Simulation summary

Compound, Space group, System, Theory, Remark, Result
WMoSe2Te2, P-6m2, "neutral Se-on-W antisite, 24-atom cell", DFT-PBE, -, total spin moment ms of the cell 0.000 μ_B; largest local spin magnetic moment μ_spin 0.000 μ_B
rhombohedral Ba₂CuO₂Cl, R3̄m, "Zn atom occupying a Cu lattice site (Zn(Cu)), on 1 of 4 sublattice sites", DFT-PBEsol, -, total spin moment ms of the cell 1.001 μ_B; largest local spin magnetic moment μ_spin 0.085 μ_B
monoclinic Ga₂AlAs₃, Cm, "neutral As vacancy defect (v(As)) (next to 1 Al and 3 Ga), 30-site supercell", DFT (LDA), "doubtful: the moment doesn't fit the electron count, so bands are partly filled on this k-mesh", total spin moment ms of the cell 0.554 μ_B; largest local spin magnetic moment μ_spin 0.157 μ_B
defect chalcopyrite CdAl₂Te₄, I4̄, "neutral Te-on-Al antisite defect (Te(Al)) (site 1 of 2), 35-site supercell", DFT-PBE, doubtful, total spin moment ms of the cell 0.996 μ_B
monoclinic MgCd₄ZnSe₆, Cm, "neutral Cd vacancy defect (v(Cd)) (site 4 of 4), 36-site supercell", HSEsol, doubtful, total spin moment ms of the cell 2 μ_B
α-copper(I) gallium oxide, -, "neutral Ga vacancy defect (v(Ga)), 28-site supercell", DFT-r2SCAN, -, total spin moment ms of the cell 3 μ_B; largest local spin magnetic moment μ_spin 0.344 μ_B
trigonal MgZn₂O₃, P3m1, "neutral Zn vacancy defect (v(Zn)) (site 4 of 4), 36-site supercell", DFT-r2SCAN, "doubtful: the moment doesn't fit the electron count, so bands are partly filled on this k-mesh", total spin moment ms of the cell 1.841 μ_B; largest local spin magnetic moment μ_spin 0.347 μ_B
monoclinic H₄FeMnO₄, P2/m, "Al atom occupying a Mn lattice site (Al(Mn)), on 1 of 4 sublattice sites", rVV10, not the ground state, total spin moment ms of the cell 30.07 μ_B; largest local spin magnetic moment μ_spin 4.151 μ_B
orthorhombic HfZr₂TiO₈, Cmm2, "neutral O vacancy defect (v(O)) (site 2 of 4), 24-site supercell", DFT-r2SCAN, -, total spin moment ms of the cell 0.000 μ_B; largest local spin magnetic moment μ_spin 0.001 μ_B
rhombohedral ZnFe₂HfO₆, R3, "N atom occupying an O lattice site (N(O)) (site 2 of 2), on 1 of 24 sublattice sites", r²SCAN+rVV10, -, total spin moment ms of the cell 1 μ_B; largest local spin magnetic moment μ_spin 3.794 μ_B
orthorhombic barium metatitanate, Cmm2, "neutral Ba vacancy defect (v(Ba)), biaxially strained by +2.4% in the (110) plane, cell of 30 atoms", DFT-PBE, "doubtful: the moment doesn't fit the electron count, so bands are partly filled on this k-mesh", total spin moment ms of the cell 0.665 μ_B; largest local spin magnetic moment μ_spin 0.164 μ_B
monoclinic InAl₂N₃, P2₁, "Sn atom occupying an In lattice site (Sn(In)), on 1 of 4 sublattice sites", PBEsol+D3(BJ), doubtful, total spin moment ms of the cell 0.090 μ_B; largest local spin magnetic moment μ_spin 0.011 μ_B
BaB6, R-3m, "neutral B vacancy, under +3% of biaxial strain in the (111) plane, 28-atom cell", LAK, doubtful, total spin moment ms of the cell 0.225 μ_B; largest local spin magnetic moment μ_spin 0.215 μ_B
Cs2AgSbCl6 double perovskite, Fm-3m, "neutral Cl vacancy, 30-atom cell", DFT-PBEsol, -, total spin moment ms of the cell 1 μ_B; largest local spin magnetic moment μ_spin 0.280 μ_B
tetragonal Al₃PAs₂, I4̄m2, "neutral As vacancy defect (v(As)), 54-site supercell", DFT-PBEsol, "doubtful: the moment doesn't fit the electron count, so bands are partly filled on this k-mesh", total spin moment ms of the cell 0.553 μ_B; largest local spin magnetic moment μ_spin 0.022 μ_B
cubic TiNbRu₂, Fm3̄m, "Mo atom occupying a Ti lattice site (Mo(Ti)), x_Mo = 12.5%", DFT-PBE, -, total spin moment ms of the cell 0.562 μ_B; largest local spin magnetic moment μ_spin 0.152 μ_B